Q: What does GGA-PBEsol give for As2K2S6Sn (#147)?
A: The formation energy is -0.63 eV per atom.

Q: What does rSCAN give for C8Si5Zr3 (#81)?
A: The formation energy is -0.14 eV per atom.

Q: What does GGA-PBEsol give for BCoNi (#69)?
A: The formation energy is -0.32 eV per atom.

Q: What does GGA-PBEsol give for FeIr2Sn3 (Cmmm)?
A: The formation energy is -0.12 eV per atom.

Q: What does GGA-PBEsol give for GeO6Zr2 (#139)?
A: The formation energy is -2.63 eV per atom.

Task: estimate the GGA-PBEsol result for Ge2MgO4Zn (#156).
Answer: formation energy -1.36 eV per atom

Task: estimate the GGA-PBE result for Y2NiTiO6 (P4/mmm) (remark: not the ground state).
Answer: formation energy -2.59 eV per atom

Q: What does optB88-vdW give for AlI2Pb2Pd3 (#44)?
A: The formation energy is -0.31 eV per atom.

Q: What does GGA-PBEsol give for GaAlO3 (Cm)?
A: The formation energy is -2.49 eV per atom.

Q: What does PET-OMat-S (machine-learned potential) give for HfNb (Pm-3m)?
A: The formation energy is 0.13 eV per atom.

Task: estimate the PET-OMat-S (machine-learned potential) result for Al2GaInP4 (#115).
Answer: formation energy -0.47 eV per atom

Q: What does rSCAN give for rhombohedral sodium niobate (#161) (remark: doubtful: it includes the strain energy of another functional's geometry)?
A: The formation energy is -2.65 eV per atom.
In the lab, NaNbO3 (Pbcm) shows a formation enthalpy of -2.7277 eV/atom (298 K).

Task: estimate the PET-OMat-S+D3(BJ) (machine-learned potential) result for AsBrCdHg (#160).
Answer: formation energy -0.23 eV per atom

Task: estimate the GGA-PBE result for Si3CGe2 (Cm) (remark: doubtful: it includes the strain energy of another functional's geometry).
Answer: formation energy 0.24 eV per atom

Task: estimate the LDA result for MnO6SnTi2 (#146) (remark: doubtful: it includes the strain energy of another functional's geometry).
Answer: formation energy -2.66 eV per atom

Task: estimate the RPBE result for BInN2 (#156) (remark: doubtful: it includes the strain energy of another functional's geometry).
Answer: formation energy 0.35 eV per atom

Q: What does SevenNet-0 (machine-learned potential) give for MoNbRe2 (#12)?
A: The formation energy is -0.12 eV per atom.

Q: What does r²SCAN+rVV10 give for SnC (tin carbide) (#44) (remark: doubtful: it includes the strain energy of another functional's geometry)?
A: The formation energy is 1.03 eV per atom.

Task: estimate the r²SCAN+rVV10 result for NiPtCuAl (F-43m) (remark: doubtful: it includes the strain energy of another functional's geometry).
Answer: formation energy -0.46 eV per atom

Task: estimate the PET-OMAD-S (machine-learned potential) result for C3Si5 (#15).
Answer: formation energy 0.11 eV per atom

Q: What does PBE+D3(BJ) give for VO2 (vanadium dioxide) (#164)?
A: The formation energy is -2.11 eV per atom.
As measured, VO2 (monoclinic, P21/c) has a formation enthalpy of -713.8 kJ/mol (298 K).

Task: estimate the GGA-PBE result for HgSeTeZn (#38).
Answer: formation energy -0.21 eV per atom

Task: estimate the PET-OMat-S (machine-learned potential) result for ReSe4W (#187) (remark: doubtful: it includes the strain energy of another functional's geometry).
Answer: formation energy -0.32 eV per atom

Task: estimate the GGA-PBEsol result for CNbTa (#10).
Answer: formation energy -0.61 eV per atom

Q: What does LDA give for Ge7Si4Sn3 (#8) (remark: doubtful: it includes the strain energy of another functional's geometry)?
A: The formation energy is 0.06 eV per atom.

Task: estimate the GGA-PBE result for Al2C2Hf3Ti (#164) (P-3m1-type order, 17% pairs of dissimilar atoms) (remark: doubtful: it includes the strain energy of another functional's geometry).
Answer: formation energy -0.70 eV per atom

Task: estimate the GGA-PBE result for WPt3Si4 (Pm).
Answer: formation energy -0.50 eV per atom

Q: What does MS2 give for ClF2Na (#166) (remark: doubtful: it includes the strain energy of another functional's geometry)?
A: The formation energy is -1.45 eV per atom.

Q: What does MACE-MPA-0 (machine-learned potential) give for SnTe2Zn (#166)?
A: The formation energy is -0.26 eV per atom.

Task: estimate the GGA-PBE result for AuCuSb2 (#65).
Answer: formation energy 0.35 eV per atom

Task: estimate the GGA-PBEsol result for Cu7NaO4 (#10).
Answer: formation energy -0.52 eV per atom

Task: estimate the MACE-MPA-0+D3(BJ) (machine-learned potential) result for InN4Y3 (#12) (C2/m-type order, 46% pairs of dissimilar atoms).
Answer: formation energy -1.37 eV per atom